Simulation summary

Task: estimate the r2SCAN+rVV10 result for P3121 GeO2(10-11) on P3221 SiO2(01-11).
Answer: shortest interatomic distance across the interface 1.62 Å

Q: What does r2SCAN+rVV10 give for cubic SrPd₂(100)/orthorhombic K₂Se₃(010) (remark: this method failed a lab check: work of separation)?
A: The work of separation is 1.94 J m⁻².

Task: estimate the r2SCAN+rVV10 result for orthorhombic Cu₂ZnSiS₄(010)/trigonal SrZn₂As₂(0001).
Answer: work of separation 0.54 J m⁻², shortest interatomic distance across the interface 2.38 Å and interface dipole 0.07 eV

Q: What does r2SCAN+rVV10 with dielectric-dependent hybrid r2SCAN band edges give for F-43m GaN(111)B on F-43m BP(111)A, fit 4 (remark: not checked against measurements)?
A: The valence band offset ΔE_v (positive if lower in BP) is -2.24 eV and the conduction band offset ΔE_c (positive if lower in BP) is -0.75 eV.

Q: What does r2SCAN+rVV10 give for rhombohedral Bi₄Se₃(0001)/rhombohedral GeTe(11-20)?
A: The shortest interatomic distance across the interface is 3.24 Å and the interface dipole is -0.24 eV.

Task: estimate the r2SCAN+rVV10 result for tetragonal TiAl(110)/cubic ZnSe(100).
Answer: shortest interatomic distance across the interface 2.64 Å and interface dipole -0.25 eV

Q: What does r2SCAN with HSE06 band edges give for VSi2 on Si(001), with segregated Y (remark: this method failed its lab check)?
A: The Φ_Bn is 0.55 eV and the Φ_Bp is 0.57 eV.

Task: estimate the r2SCAN+rVV10 result for trigonal Ca(OH)₂(0001)/cubic Pd(111) (remark: an idealized interface; this method failed its lab check).
Answer: reciprocal of the relaxed-ion interface capacitance per unit area -8.8 m²/F and EOT increase with ions allowed to relax -3.0 Å

Task: estimate the DFT (r2SCAN) result for TiSe on 3C-SiC(001).
Answer: interfacial energy σ 2.06 J m⁻²

Q: What does dielectric-dependent PBE0 give for a film of a-LaNbO₄ on GaN (remark: a learned potential made the glass)?
A: The calculated band-gap energy of the gate insulator is 5.360 eV.

Task: estimate the r2SCAN with HSE06 band edges result for the interface between Ca₅Sb₃ and ZnO(0001) (remark: this method failed its lab check).
Answer: Φ_Bn 0.08 eV and Φ_Bp 2.42 eV

Q: What does DFT (r2SCAN) give for Cl as an interstitial at the interface of Si0.5Ge0.5 on Si(110) (1.19×10¹⁴ per cm²) (remark: the alloy is an ordered stand-in)?
A: The energy of the interstitial configuration in the interior of silicon, measured from the primary interface site is 0.19 eV, the ΔE (interface interstitial minus main interface site) is 0.00 eV and the ΔE (main interface site → interstitial site in bulk Si₀.₅Ge₀.₅) is -0.02 eV.